bare W(110), reaction MoO2Br2 → MoO2Br* + Br* at a full inhibitor layer of bis(dimethylamino)dimethylsilane (bound by SiMe2(NMe2)2 → SiC4H12N* + C2H6N*; 1.3 per nm²), less one molecule per cell,, 1.48 nm² cell, gas at 10 Pa by transition-state theory on optB88-vdW//r²SCAN+rVV10 (remark: not checked against measurements; an unconfirmed saddle; other bonds change too; with estimated vibrations) -> lg(r_net / s⁻¹) per site, competing pathways excluded, T = 250 °C 4.1, lg(r_net / s⁻¹) per site, competing pathways excluded, T = 400 °C 4.0, lg(r_net / s⁻¹) per site, competing pathways excluded, T = 550 °C 3.9
amorphous HfO2 with 6.7 OH/nm², reaction HfCl4 → HfCl3* + Cl* at a full inhibitor layer of 1,2-ethanedithiol (bound by ethanedithiol + OH* → C2H5S2* + H2O; 3.3 per nm²), at a gas pressure of 10 Pa, in a 1.19 nm² simulation cell by transition-state theory on HSE06-D3(BJ)//r²SCAN+rVV10 (remark: not checked against measurements; one patch of a glass that a learned potential made; with estimated vibrations) -> log k (base 10, k in s⁻¹) for the surface reaction from the adsorbed state at 250 °C 2.2
bare (111) face of copper, HfCl4 adsorbed on a full inhibitor layer of 1,3-diisopropylimidazol-2-ylidene (bound by IiPr → IiPr*; 1.3 per nm²), less one molecule per cell,, supercell area of 1.48 nm² by transition-state theory on optB88-vdW//r²SCAN+rVV10 (remark: not checked against measurements; with estimated vibrations) -> kB T² d ln k_des/dT for molecular desorption at 250 °C 1.19 eV, log10 of the rate coefficient for molecular desorption in s⁻¹ at 150 °C 2.7, log10 of the rate coefficient for molecular desorption in s⁻¹ at 250 °C 5.4, log10 of the rate coefficient for molecular desorption in s⁻¹ at 350 °C 7.2
amorphous Si3N4 with 4.3×10¹⁴ cm⁻² NH2 and 4.3×10¹⁴ cm⁻² NH, reaction N-H* + MoO2Cl2 → N-MoO2Cl* + HCl at a full inhibitor layer of octylphosphonic acid (bound by OctPO3H2 + NH2* → PC8H18O3* + NH3; 4.3 per nm²), less one molecule per cell,, supercell area of 1.16 nm² by r²SCAN+rVV10 (remark: not checked against measurements; an unconfirmed saddle; its edge-sharing tetrahedra may be unusually reactive; one patch of a glass that a learned potential made; the reference layer relaxed to a lower form; the slab has a lower form) -> transition-state energy referenced to the reactants at infinite separation 0.80 eV, activation barrier relative to the adsorbed state 1.35 eV
bare (0001) face of ruthenium, reaction Ru(EtCp)2 → C14H17Ru* + H* (by C-H scission; Ru(EtCp)2 = bis(ethylcyclopentadienyl)ruthenium) at a full inhibitor layer of benzoic acid (bound by PhCOOH → C7H5O2* + ½ H2; 1.9 per nm²), at a gas pressure of 10 Pa, in a 1.57 nm² simulation cell by transition-state theory on r²SCAN+rVV10 (remark: not checked against measurements; the inhibitors move aside, over an unknown barrier; with estimated vibrations) -> Arrhenius activation energy of the surface reaction starting from the adsorbed state at 250 °C 1.32 eV, log₁₀ of the Arrhenius prefactor for the surface reaction starting from the adsorbed state, in s⁻¹, at 250 °C 12.8, log k (base 10, k in s⁻¹) for the surface reaction from the adsorbed state at 250 °C 0.2, log10 of the reverse rate constant in s⁻¹ at 250 °C 11.9, log10 of the probability of reaction per gas-surface collision at 250 °C -10.0
TiN(111) with F adsorbed at full coverage in the would-be N positions of the next layer, reaction F* + Hf(NMe2)4 → NMe2* + HfF(NMe2)3 (Hf(NMe2)4 = tetrakis(dimethylamido)hafnium), at a gas pressure of 10 Pa, in a 0.93 nm² simulation cell by transition-state theory on r²SCAN+rVV10 (remark: this method missed its lab check on sticking probabilities; crowded by its periodic images; the product isn't quite the equation's; the saddle may be that of another motion) -> log10 of the reverse rate constant in s⁻¹ at 250 °C 10.8
amorphous SiO2 with 4.1 OH per nm², reaction C5H10F3OSi* + H* → C5H11F3OSi at a full inhibitor layer of (dimethylamino)dimethyl(3,3,3-trifluoropropyl)silane (bound by SiMe2(C2H4CF3)(NMe2) + H* → SiC5H10F3* + C2H7N; 2.1 per nm²), 1.45 nm² cell by transition-state theory on ωB97M-V//r²SCAN+rVV10 (remark: r2SCAN+rVV10 missed its lab check on layers' densities and losses; one patch of a glass that a learned potential made; the reference surface relaxed to a lower form; the slab has a lower form) -> Ea,des of the gaseous product at 250 °C (Arrhenius) 0.83 eV, decadic logarithm of the rate constant for release of the gaseous product from the surface in s⁻¹ at 250 °C 9.8
non-crystalline RuO2 skin on Ru(0001) carrying 3.8 OH groups per nm² (native oxide of ruthenium, modelled), reaction O-H* + HfCp(OMe)3 → O-Hf(C5H5)(OMe)2* + MeOH (HfCp(OMe)3 = (cyclopentadienyl)trimethoxohafnium), supercell area of 1.57 nm² by r²SCAN+rVV10 (remark: not checked against measurements; a structure isn't fully relaxed; one patch of a glass that a learned potential made; the path is probably at a poor site) -> E(adsorbed products) − E(separated reactants) -1.71 eV, energy of desorption of the volatile product 0.98 eV
bare Co(0001), reaction RuCp2 → Ru(C5H5)* + C5H5* (RuCp2 = bis(cyclopentadienyl)ruthenium), 0.84 nm² cell by optB88-vdW//r²SCAN+rVV10 (remark: r2SCAN+rVV10 missed its lab check on barriers; a higher saddle may lie on the way; crowded by its periodic images; the adsorbed molecule has a nearly broken bond) -> activation barrier relative to the adsorbed state 0.81 eV
bare cubic TaN(100), distorted, reaction Hf(NMe2)4 → Hf(NMe2)3* + NMe2* (Hf(NMe2)4 = tetrakis(dimethylamido)hafnium) at a full inhibitor layer of ethanol (bound by EtOH → C2H5O* + ½ H2; 7.8 per nm²), less one molecule per cell,, 1.54 nm² cell by rev-vdW-DF2//r²SCAN+rVV10 (remark: not checked against measurements; a structure isn't fully relaxed; from a constrained structure, not a true saddle; its electronic state is in doubt; the ideal slab's distortion is peculiar to this cell; the inhibitors move aside, over an unknown barrier) -> transition-state energy referenced to the reactants at infinite separation 3.57 eV, activation barrier relative to the adsorbed state 4.15 eV, inhibitor-induced shift in transition-state energy (inhibited minus uninhibited surface, each at its best site) 6.06 eV